| crystal | symmetry | case | theory | result | observed |
|---|---|---|---|---|---|
| MgBe$_{2}$O$_{3}$ | Cc | - | HSE06 | energy of formation -2.71 eV/atom | - |
| ThNi$_{8}$BeSi$_{4}$ | I4/mcm | temperature: 1600 | PET-MAD | mean linear thermal expansion from 300 K to 1600 K in dynamics under a universal potential 14.2 10⁻⁶/K; largest less least expansion among the cell's axes, from 300 K to 1600 K, in dynamics under a universal potential 3.2 10⁻⁶/K | - |
| Cs2HgPdBr6 | I4/mmm | - | HSEsol | energy of formation -1.15 eV/atom | - |
| CuNi(BO3)F | Pna21 | - | r2SCAN+U | density 4.99 g/cm³ | - |
| kieserite-type CoSO$_{4}$·H$_{2}$O | - | - | r2SCAN+rVV10 | density 3.34 g/cm³; energy above competing phases -24 meV/atom; cohesive energy 4.36 eV/atom | density = 3.075 g/cm³ |
| CsBaBr$_{3}$ | R$\bar{3}$ | - | HSEsol | net moment 0.00 μB/atom | - |
| IrVO4 | P21212 | - | HSE06 | theoretical band gap 0.99 eV | - |
| Rb$_{2}$MoO$_{3}$(SeO$_{3}$) | Pnma | - | r2SCAN+U | energy of formation -1.82 eV/atom | - |
| Ti$_{3}$Rh$_{4}$Sn$_{4}$ | R$\bar{3}$m | - | r2SCAN | net moment 0.00 μB/atom | - |
| Mg$_{2}$ZrI$_{6}$ | P2$_{1}$/m | - | r2SCAN+rVV10 | net moment 0.00 μB/atom | - |
| FeGa$_{2}$ | I4/mmm | - | r2SCAN | density 6.94 g/cm³; energy above competing phases 54 meV/atom; cohesive energy 3.50 eV/atom; states at Fermi level 0.41 per eV per atom | - |
| ZnGeN$_{2}$ | P$\bar{4}$2c | - | HSE06 | theoretical least direct gap 2.66 eV | ZnGeN2 (Pna21): band gap = 3.4 eV (vapor-liquid-solid grown, photoluminescence) |
| RbLiS | P4/nmm | - | r2SCAN+rVV10 | energy of formation -1.41 eV/atom | - |
| BaSrGaTaO6 | F-43m | start: r²SCAN | GW (G0W0 from r2SCAN) | theoretical band gap 6.07 eV | - |
| FeCrI$_{2}$F$_{2}$ | I4$_{1}$22 | - | r2SCAN+U | energy of formation -1.51 eV/atom | - |
| Ba$_{2}$MgP$_{2}$ | Ibam | - | PBE | volume 30.2 Å³/atom | - |